First-principles data

Crystal  Space group  Method  Result
orthorhombic sodium lithium yttrium chloride NaLiY2Cl8  Cmmm, No. 65  r2SCAN+rVV10  density-of-states mass of conduction electrons 2.8 m₀; conduction band effective density of states Nc at 300 K 1.2e+20 cm^-3; energy separation to the next conduction band 0.72 eV; mh* 2.3 m₀; m*_DOS,h 2.1 m₀; effective valence band density of states (300 K) 7.9e+19 cm^-3
tetragonal Br4S9V4  P4/nmm, No. 129  r2SCAN+rVV10  density-of-states mass of conduction electrons 6.0 m₀; conduction band effective density of states Nc at 300 K 3.7e+20 cm^-3; energy difference from the first conduction band to the next with the same spin 0.00 eV; mh* 33 m₀; m*_DOS,h 13 m₀; effective valence band density of states (300 K) 1.2e+21 cm^-3